DFT results

| crystal | system | method | highest harmonic wavenumber [cm-1] |
|---|---|---|---|
| [Pb(CH₂N₅)(H₂O)₄]⁺(aq) | roughly square pyramidal, singlet, ligand bound by 1 ring N; ligand, in any protonation state: 5-aminotetrazolate | B3LYP-D4/C-PCM with no outer waters | 3830 |
| aqueous [Co(C2H8N2)2(H2O)2]²⁺ | octahedral, quartet, ligand bound by 4 amine N; ligand, in any protonation state: ethylenediamine | B3LYP-D4/C-PCM with no outer waters | 3833 |
| aqueous [Cd(SO4)(H2O)5] | octahedral, singlet, ligand bound by 1 sulfuryl O; ligand, in any protonation state: sulfate | B3LYP-D4/C-PCM with no outer waters | 3829 |
| [MoF₂(OH)₂(H₂O)₂]⁻ in aqueous solution | octahedral coordination, spin quartet | B3LYP-D4/C-PCM with no outer waters | 3817 |
| aqueous [Ir(NH3)(OH)(H2O)4]²⁺ | octahedral, singlet | B3LYP-D4/C-PCM with no outer waters | 3785 |
| [Mn(HO₂)₂(H₂O)₄] dissolved in water | octahedral, sextet, ligand bound by 2 O, protonated at O ×2; ligand, in any protonation state: peroxide | B3LYP-D4/C-PCM with no outer waters | 3836 |
| [Ru(C₃H₂O₄)(H₂O)₄] dissolved in water | octahedral, singlet, ligand bound by 2 carboxyl O; ligand, in any protonation state: malonate | B3LYP-D4/C-PCM with no outer waters | 3809 |
| aqueous [Ce(H3SiO4)(OH)(H2O)6]⁺ | square antiprismatic, doublet, ligand bound by 1 O, protonated at O ×3; ligand, in any protonation state: silicate | B3LYP-D4/C-PCM with no outer waters | 3842 |
| [Al(SO₄)₂(H₂O)₄]⁻ in aqueous solution | octahedral, singlet, ligand bound by 2 sulfuryl O; ligand, in any protonation state: sulfate | B3LYP-D4/C-PCM with no outer waters | 3790 |
| aqueous [VO2(C2H3O2)(OH)]⁻ | tetrahedral, singlet, ligand bound by 1 carboxyl O; ligand, in any protonation state: acetate | B3LYP-D4/C-PCM with no outer waters | 3771 |
| triply charged cation [Co(NH₃)₄(H₂O)₂]³⁺ in water | octahedral coordination, spin singlet | B3LYP-D4/C-PCM with no outer waters | 3790 |
| aqueous [SbF4(OH)2]⁻ | octahedral, singlet | B3LYP-D4/C-PCM with no outer waters | 3758 |